Crystal; Symmetry; System; Theory; Remark; Result
Zn₃Hg₄CdS₈; P3m1; neutral V_Hg defect (site 2 of 4), 48-atom simulation cell; HSE06 hybrid DFT; -; "theoretical gap between filled and empty levels 0.000 eV; largest spin moment on one atom 0.087 μB"
Cd2Hg2Se3Te; P3m1; Sb substituting for Se (next to 1 Cd and 3 Hg), 1 in 12; r2SCAN meta-GGA; -; theoretical gap between filled and empty levels 0.000 eV
PdCa₃Ba; I4mm; neutral Ca_Ba defect, 25-atom simulation cell; optB86b-vdW; -; theoretical gap between filled and empty levels 0.000 eV
BaSi₄O₉; P6̄c2; Au_Si defect (6-fold site), 1 out of 8; PBE0; -; "theoretical gap between filled and empty levels 3.025 eV; net spin moment of the cell 1 μB; largest spin moment on one atom 0.431 μB"
Zn₄Sn₈Cd₄O₁₅N; Cm; -; r2SCAN+D3(BJ); doubtful: the moment doesn't fit the electron count, so bands are partly filled on this k-mesh; theoretical gap between filled and empty levels 0.000 eV
Lu₂CaO₄; Cmcm; Sb_Ca defect, 1 out of 4; PBE0-1/3; -; "theoretical gap between filled and empty levels 3.025 eV; net spin moment of the cell 1 μB; largest spin moment on one atom 0.181 μB"
h-InYO₃; -; W_In defect, 1 out of 6; SCAN0; -; "theoretical gap between filled and empty levels 1.876 eV; net spin moment of the cell 1 μB; largest spin moment on one atom 0.741 μB"
HgCdSeTe; Pmc2₁; P_Te defect, 25% P substitution; DFT (PBEsol); -; theoretical gap between filled and empty levels 0.000 eV
ordered Ge₀.₃₇₅Si₀.₆₂₅; I4̄2m; N_Ge defect (site 1 of 2), 1 out of 12; HSE06 hybrid DFT; -; theoretical gap between filled and empty levels 0.000 eV
SnPb₃S₄; Pm; Bi_Sn defect, 1 out of 4; r2SCAN+rVV10; -; theoretical gap between filled and empty levels 0.000 eV
FeSr₄SbO₈; Cmmm; neutral V_Sr defect (site 2 of 2), 28-atom simulation cell; DFT (PBEsol); "not the ground state; doubtful: the moment doesn't fit the electron count, so bands are partly filled on this k-mesh"; theoretical gap between filled and empty levels 0.000 eV
AlGaNP; Pmn2₁; Mn_Al defect, 25% Mn substitution; HSE06 hybrid DFT; -; "theoretical gap between filled and empty levels 0.000 eV; net spin moment of the cell 4 μB; largest spin moment on one atom 3.927 μB"
GaIn₂P₂As; Pm; neutral V_In defect (site 1 of 4), 24-atom simulation cell; HSE06 hybrid DFT; doubtful: the moment doesn't fit the electron count, so bands are partly filled on this k-mesh; "theoretical gap between filled and empty levels 0.000 eV; net spin moment of the cell 1.75 μB; largest spin moment on one atom 0.335 μB"
In₅As₃S₃; Pm; Sb_S defect (2-fold site), 1 out of 9; DFT-LDA; -; theoretical gap between filled and empty levels 0.000 eV
GaIn₇AsSb₇; Cm; -; HSE06 hybrid DFT; -; theoretical gap between filled and empty levels 0.046 eV
Ga2PSb; P1; Cd substituting for Ga (site 4 of 6), 1 in 12; TM; -; theoretical gap between filled and empty levels 0.000 eV
thiospinel MnSc₂S₄; -; neutral V_Sc defect, 28-atom simulation cell; DFT (PBEsol); not the ground state; theoretical gap between filled and empty levels 0.000 eV
Si₇GeSn₆; Imm2; -; r2SCAN meta-GGA; -; theoretical gap between filled and empty levels 0.000 eV
chalcopyrite CdSiAs2; I-42d; Fe substituting for Cd, 1 in 8; DFT (PBEsol); -; theoretical gap between filled and empty levels 0.000 eV
In₇P₂As₂Sb₃; P1; Se_Sb defect (site 1 of 3), 1 out of 6; HSE06 hybrid DFT; -; theoretical gap between filled and empty levels 0.000 eV
Hg₅MgSeTe₅; Cm; Tl_Hg defect (site 4 of 5), 20% Tl substitution; DFT-LDA; -; theoretical gap between filled and empty levels 0.000 eV
TiNbF6; Fm-3m; neutral Ti-on-Nb antisite, 32-atom cell; DFT (PBEsol); -; theoretical gap between filled and empty levels 0.000 eV
K2H6CoP2O8; C2/m; neutral H vacancy (next to 1 O), 38-atom cell; HSE06 hybrid DFT; -; "theoretical gap between filled and empty levels 2.267 eV; net spin moment of the cell 7 μB; largest spin moment on one atom 3.158 μB"
ordered Sn₀.₁₈₇₅Si₀.₈₁₂₅; Cm; -; N12; -; theoretical gap between filled and empty levels 0.056 eV
CrTl₂AgCl₆; C2/m; neutral Crᵢ defect, 30-atom simulation cell; DD-r2SCANH; -; "theoretical gap between filled and empty levels 0.932 eV; net spin moment of the cell 15 μB; largest spin moment on one atom 3.557 μB"
BiNa₂Cs; P3̄m1; Se_Bi defect, 1 out of 8; HLE17; -; theoretical gap between filled and empty levels 0.000 eV
Al₄In₄As₃Sb₅; Cm; neutral As_Al defect (next to 1 As and 3 Sb), 32-atom simulation cell; HLE16; -; theoretical gap between filled and empty levels 0.163 eV
SrSc2O4; Fd-3m; Cd substituting for Sc, 1 in 8; r2SCAN meta-GGA; doubtful; theoretical gap between filled and empty levels 0.161 eV
TaAg₃Se₂Te₂; Cmm2; neutral Taᵢ defect, 32-atom simulation cell; Hartree-Fock; -; theoretical gap between filled and empty levels 6.115 eV
Li2CaGe; Fm-3m; neutral Li vacancy, 64-atom cell; HLE16; -; theoretical gap between filled and empty levels 0.000 eV
SnAu₂BaS₄; C222₁; vanadium dopant on a Sn site, 1 out of 4; DFT (PBEsol); -; theoretical gap between filled and empty levels 0.163 eV
LaAcRb₂S₄; P2/m; As_S defect (next to 2 Ac, 1 La and 3 Rb), 1 out of 16; CAM-B3LYP; -; "theoretical gap between filled and empty levels 4.043 eV; net spin moment of the cell 1 μB; largest spin moment on one atom 0.354 μB"